Computed values

PBE predicts that W3Ge2Si4 (#12) (remark: doubtful) has a density of states within about 0.2 eV of the Fermi level of 0.120 states/eV per atom.
PBE predicts that La2GaAl2As (#44) has a density of states within about 0.2 eV of the Fermi level of 0.244 states/eV per atom.
LDA gives SnTiMoSe6 (#8) (on the lattice of SnTiMoS6) (remark: doubtful) a density of states within about 0.2 eV of the Fermi level of 0.424 states/eV per atom.
RPBE gives Be3AlPBi2 (#187) (at 4 GPa) a density of states within about 0.2 eV of the Fermi level of 0.227 states/eV per atom.
PBE predicts that an isolated sheet of FeI2 (+1.2% biaxial strain in its plane) has a density of states within about 0.2 eV of the Fermi level of 1.152 states/eV per atom, a spin polarisation near the Fermi level of -99.99 %, a largest spin moment on one atom of 3.460 μB, an energy relative to the unstrained cell of 1.839 meV/atom and a mean in-plane stress, positive in tension of 0.484 N/m.
LDA predicts that anti-ThCr2Si2-type La2BiO2 (remark: doubtful) has a density of states within about 0.2 eV of the Fermi level of 0.151 states/eV per atom.
PBE predicts that Ta2Br (#12) (on the lattice of Ta2Cl) has a density of states within about 0.2 eV of the Fermi level of 0.662 states/eV per atom and a mean Fermi velocity of 4.199 10⁵ m/s.
r2SCAN gives Ti2Mo3Co3 (#38) a density of states within about 0.2 eV of the Fermi level of 1.258 states/eV per atom.